DFT results

Formula, Space group, Case, Functional, Remark, Result
C15 Ir₂Pu, -, "Ca replacing Pu, 1 out of 8", DFT-LDA, -, average DOS within approximately ±0.4 eV of the Fermi level 2.009 states/eV per atom; spin polarization around the Fermi energy 69.61 %; total spin moment ms of the cell 32.76 Bohr magnetons; highest spin moment of any atom 4.670 Bohr magnetons
BaAg2Ge2, Fmmm, -, DFT (PBEsol), -, average DOS within approximately ±0.4 eV of the Fermi level 0.380 states/eV per atom; G_VRH 35.95 GPa; modulus of elasticity (Hill average) 91.89 GPa; Poisson's ratio (Voigt–Reuss–Hill average) 0.278; aggregate compressional wave velocity VP 3.952 km s⁻¹; isotropic aggregate VS 2.192 km s⁻¹
Pd9AgBi2, P4/mmm, -, BLYP, -, average DOS within approximately ±0.4 eV of the Fermi level 0.642 states/eV per atom
GaB₂As₂Sb, "Cm, no. 8", "neutral F at an interstitial site, supercell size: 30 atoms", N12, "doubtful: the average over energy may be far from the value at the Fermi level itself, and can even change the other way", average DOS within approximately ±0.4 eV of the Fermi level 0.089 states/eV per atom
Zn₂AgY₅, "Fmmm, no. 69", "neutral Y vacancy (15-fold site), supercell size: 32 atoms", r2SCAN meta-GGA, -, average DOS within approximately ±0.4 eV of the Fermi level 1.089 states/eV per atom
GaZr₂C, "R3̄m, no. 166", "Cd replacing Ga, doped with 25% cadmium", r2SCAN meta-GGA, -, average DOS within approximately ±0.4 eV of the Fermi level 0.389 states/eV per atom
Zn₂Au₂Ca₃Sb₄, "P3̄m1, no. 164", "neutral antisite Sb on the Zn sublattice, supercell size: 44 atoms", r²SCAN-L, -, average DOS within approximately ±0.4 eV of the Fermi level 0.155 states/eV per atom
WV₂ZrC₂, "Pmma, no. 51", -, r2SCAN meta-GGA, -, average DOS within approximately ±0.4 eV of the Fermi level 0.468 states/eV per atom
Sc₃Se, "P1, no. 1", "neutral Sc vacancy (14-fold site), supercell size: 32 atoms", r²SCAN+SOC, -, average DOS within approximately ±0.4 eV of the Fermi level 1.086 states/eV per atom
AlAuTi, "I4mm, no. 107", "Pb replacing Al, 1 out of 9", SCAN, -, average DOS within approximately ±0.4 eV of the Fermi level 0.545 states/eV per atom
Ni₄WMoSi₆, "Pm, no. 6", -, optPBE-vdW, -, average DOS within approximately ±0.4 eV of the Fermi level 0.281 states/eV per atom; ΔE_mix vs. Pmc21 MoNi₂Si₃ and Pmc21 WNi₂Si₃ -0.176 meV atom⁻¹
MnCo2Ge, Fm-3m, "As substituting for Mn, 1 in 8", DFT (PBEsol), -, average DOS within approximately ±0.4 eV of the Fermi level 0.419 states/eV per atom; spin polarization around the Fermi energy 42.33 %; total spin moment ms of the cell 38 Bohr magnetons; highest spin moment of any atom 3.090 Bohr magnetons
BiRhBa₂N, "P4/mmm, no. 123", "O replacing N, 1 out of 6", DFT (PBEsol), -, average DOS within approximately ±0.4 eV of the Fermi level 0.463 states/eV per atom
Al₇Zn₂Sr₃, "C2/m, no. 12", -, r2SCAN meta-GGA, -, average DOS within approximately ±0.4 eV of the Fermi level 0.338 states/eV per atom
PtSnS₃Te, "Cm, no. 8", -, DFT-LDA, -, average DOS within approximately ±0.4 eV of the Fermi level 0.167 states/eV per atom
Ga₂Zn₂Mn₃, "C2/m, no. 12", "neutral He at an interstitial site, supercell size: 28 atoms", r2SCAN meta-GGA, -, average DOS within approximately ±0.4 eV of the Fermi level 0.451 states/eV per atom; spin polarization around the Fermi energy -40.99 %; total spin moment ms of the cell 36.65 Bohr magnetons; highest spin moment of any atom 3.496 Bohr magnetons
InPtSr, "P31m, no. 157", "Pb replacing In, 1 out of 9", HSE06 hybrid DFT, -, average DOS within approximately ±0.4 eV of the Fermi level 0.402 states/eV per atom
In₈AuY₂, "Cmmm, no. 65", "Zr replacing Y, 1 out of 6", HSE06 hybrid DFT, -, average DOS within approximately ±0.4 eV of the Fermi level 0.365 states/eV per atom
Ti2RuNi2Al5, P4/mmm, "Ga substituting for Al (13-fold site), 1 in 20", DFT (PBEsol), -, average DOS within approximately ±0.4 eV of the Fermi level 0.620 states/eV per atom
CuMnZr₂, "P4/mmm, no. 123", -, DFT (PBEsol), -, average DOS within approximately ±0.4 eV of the Fermi level 0.910 states/eV per atom
Ti3HfCN3, Pm-3m, "neutral N interstitial, 32-atom cell", HISS, -, average DOS within approximately ±0.4 eV of the Fermi level 0.268 states/eV per atom
TaS₂, "R3̄m, no. 166", "Mg replacing Ta, 1 out of 8", TM, doubtful, average DOS within approximately ±0.4 eV of the Fermi level 0.364 states/eV per atom
Sn₃RuFe₂, "Imma, no. 74", -, DFT (PBEsol), -, average DOS within approximately ±0.4 eV of the Fermi level 0.756 states/eV per atom; spin polarization around the Fermi energy -58.04 %; highest Gamma-point phonon wavenumber of the calculated cell 259.4 1/cm; highest spin moment of any atom 2.194 Bohr magnetons; ΔE_mix vs. P6/mmm FeSn and P6/mmm RuSn -47.28 meV atom⁻¹
Al₂Cr₃TaC₂, "P3m1, no. 156", -, optB88-vdW, -, average DOS within approximately ±0.4 eV of the Fermi level 0.759 states/eV per atom
D03 Fe₃Ge, -, "Ga replacing Ge, 1 out of 8", rev-vdW-DF2, -, average DOS within approximately ±0.4 eV of the Fermi level 0.951 states/eV per atom; spin polarization around the Fermi energy -12.91 %; total spin moment ms of the cell 43.08 Bohr magnetons; highest spin moment of any atom 2.533 Bohr magnetons
RhIr₃, "P4/mmm, no. 123", "Cu replacing Ir (next to 12 Ir), 1 out of 24", BEEF-vdW, -, average DOS within approximately ±0.4 eV of the Fermi level 1.089 states/eV per atom
Ir₂BaBP, "I4mm, no. 107", "neutral Ir vacancy, supercell size: 25 atoms", HSE12, -, average DOS within approximately ±0.4 eV of the Fermi level 0.240 states/eV per atom
Pt₃MnSr₂Si₄, "C222, no. 21", "Pd replacing Pt (4-fold site), 1 out of 9", DFT (PBEsol), -, average DOS within approximately ±0.4 eV of the Fermi level 0.545 states/eV per atom; spin polarization around the Fermi energy -5.84 %; total spin moment ms of the cell 8.114 Bohr magnetons; highest spin moment of any atom 2.786 Bohr magnetons
Fe₁₃Si₃, "Pm3̄m, no. 221", -, r2SCAN meta-GGA, -, average DOS within approximately ±0.4 eV of the Fermi level 0.698 states/eV per atom; spin polarization around the Fermi energy -37.99 %; highest spin moment of any atom 2.705 Bohr magnetons
Ir₃VY₂, "R3̄m, no. 166", "W replacing vanadium, 1 out of 4", HSE06 hybrid DFT, -, average DOS within approximately ±0.4 eV of the Fermi level 0.435 states/eV per atom
Te₆AsP₇, "Pm, no. 6", -, HSE06+D3(BJ), -, average DOS within approximately ±0.4 eV of the Fermi level 0.164 states/eV per atom
ZnRh₂LaSi, "P4/nmm, no. 129", -, DFT (PBEsol), -, average DOS within approximately ±0.4 eV of the Fermi level 0.438 states/eV per atom